First-principles data

## clean W(110), tetrakis(dimethylamido)hafnium adsorbed on a full inhibitor layer of butanal (bound by butanal → C4H7O* + ½ H2; 4.0 per nm²), lateral cell area: 1.48 nm²
rev-vdW-DF2//r²SCAN+rVV10 results
remark: not checked against measurements
molecular adsorption energy (negative if bound): -0.57 eV

## bare TiN(100), bis(tert-butylimido)bis(dimethylamido)molybdenum adsorbed on a full inhibitor layer of pyridine (bound by pyridine → C5H4N* + ½ H2; 4.5 per nm²), less one molecule per cell,, 1.78 nm² cell
rev-vdW-DF2//r²SCAN+rVV10 results
remark: not checked against measurements
molecular adsorption energy (negative if bound): -0.62 eV

## β-Si3N4(0001) with 6.0 × 10¹⁴ cm⁻² OH and 6.0 × 10¹⁴ cm⁻² NH, MoCl5 adsorbed on a full inhibitor layer of (dimethylamino)trimethylsilane (bound by SiMe3(NMe2) + H* → SiC3H9* + C2H7N; 2.0 per nm²), lateral cell area: 1.50 nm²
r²SCAN+rVV10 results
remark: not checked against measurements; the slab has a lower form
molecular adsorption energy (negative if bound): -0.45 eV

## clean Cu(111), (2,4-dimethylpentadienyl)(ethylcyclopentadienyl)ruthenium adsorbed, lateral cell area: 0.88 nm²
RPBE//r²SCAN+rVV10 results
remark: not checked against measurements; crowded by its periodic images
molecular adsorption energy (negative if bound): 0.52 eV

## bare WC(0001), ending in W, bis(ethylcyclopentadienyl)ruthenium adsorbed on a full inhibitor layer of aniline (bound by aniline → C6H6N* + ½ H2; 3.4 per nm²), less one molecule per cell,, lateral cell area: 0.88 nm²
r²SCAN+rVV10 results
remark: not checked against measurements; crowded by its periodic images
molecular adsorption energy (negative if bound): -1.30 eV

## amorphous SiO2 with 4.1 OH per nm², HfCl4 adsorbed on a full inhibitor layer of pivalic acid (bound by tBuCOOH + OH* → C5H9O2* + H2O; 2.8 per nm²), less one molecule per cell,, 1.45 nm² cell
r²SCAN+rVV10 results
remark: not checked against measurements; one patch of a glass that a learned potential made; the slab has a lower form
molecular adsorption energy (negative if bound): -1.19 eV

## clean Ru(0001), H2 adsorbed on a full inhibitor layer of HCOOH (bound by HCOOH → CHO2* + ½ H2; 7.6 per nm²), lateral cell area: 1.57 nm²
RPBE//r²SCAN+rVV10 results
remark: r2SCAN+rVV10 missed its lab check on layers' densities and losses
molecular adsorption energy (negative if bound): 0.21 eV

## pristine amorphous HfO2, MoCl5 adsorbed, lateral cell area: 1.19 nm²
HSE06-D3(BJ)//r²SCAN+rVV10 results
remark: not checked against measurements; one patch of a glass that a learned potential made
molecular adsorption energy (negative if bound): -3.57 eV

## native copper oxide modeled as Cu2O(100) with 5.6 bridging OH nm⁻², MoCl5 adsorbed on a full inhibitor layer of (dimethylamino)trimethylsilane (bound by SiMe3(NMe2) + H* → SiC3H9* + C2H7N; 2.8 per nm²), less one molecule per cell,, lateral cell area: 1.43 nm²
rev-vdW-DF2//r²SCAN+rVV10 results
remark: not checked against measurements
molecular adsorption energy (negative if bound): -1.52 eV

## non-crystalline Al2O3 with 7.2 surface OH groups per square nanometer, Mo(C6H6)2 adsorbed on a full inhibitor layer of aniline (bound by aniline + OH* → C6H6N* + H2O; 4.5 per nm²), less one molecule per cell,, lateral cell area: 1.11 nm²
HSE06-D3(BJ)//r²SCAN+rVV10 results
remark: not checked against measurements; a structure isn't fully relaxed; one patch of a glass that a learned potential made; the slab has a lower form
molecular adsorption energy (negative if bound): -0.75 eV

## clean Mo(110), dicarbonyl(methylcyclopentadienyl)(nitrosyl)molybdenum adsorbed on a full inhibitor layer of acetic acid (bound by AcOH → C2H3O* + O* + ½ H2; 3.9 per nm²), lateral cell area: 1.54 nm²
rev-vdW-DF2//r²SCAN+rVV10 results
remark: not checked against measurements
molecular adsorption energy (negative if bound): -0.63 eV

## a-MoO3 with 4.1 OH/nm² (Mo native oxide model), HfCl4 adsorbed on a full inhibitor layer of (dimethylamino)trimethylsilane (bound by SiMe3(NMe2) + H* → SiC3H9* + C2H7N; 2.7 per nm²), lateral cell area: 1.46 nm²
rev-vdW-DF2//r²SCAN+rVV10 results
remark: not checked against measurements; one patch of a glass that a learned potential made
molecular adsorption energy (negative if bound): -0.76 eV

## non-crystalline Ta2O5 with 4.7 surface OH groups per square nanometer, tetrakis(dimethylamido)hafnium adsorbed, lateral cell area: 1.27 nm²
ωB97M-V//r²SCAN+rVV10 results
remark: not checked against measurements; one patch of a glass that a learned potential made; the slab has a lower form
molecular adsorption energy (negative if bound): -2.30 eV

## a-Si2N2O (NH2: 1.7 nm⁻², OH: 3.4 nm⁻², NH: 3.4 nm⁻²), MoCl5 adsorbed on a full inhibitor layer of (dimethylamino)trimethylsilane (bound by SiMe3(NMe2) + H* → SiC3H9* + C2H7N; 2.5 per nm²), less one molecule per cell,, lateral cell area: 1.18 nm²
r²SCAN+rVV10 results
remark: not checked against measurements; one patch of a glass that a learned potential made; the slab has a lower form
molecular adsorption energy (negative if bound): -0.73 eV